compound; functional; remark; result
a-In₂O₃ with interstitial H; r2SCAN; "a learned potential made the glass; not checked against measurements; the RPA puts such levels lower in energy"; standard deviation of ε(+1/-1) across sites (hydride only for q = -1) 0.17 eV
O interstitial in 4:1:1 (In:Ga:Zn) amorphous In-Ga-Zn oxide; r2SCAN; "a learned potential made the glass; not checked against measurements, and a related check on crystals missed"; "standard deviation of the (0/-2) charge transition level over sites 0.24 eV; site-to-site standard deviation of the charge transition level ε(0/-2) relative to the VBM 0.23 eV"